Calculated properties

We ran GGA-PBEsol on K2Cd2F4BrCl (I4mm) and found that its mean electron effective mass is 0.41 m_e.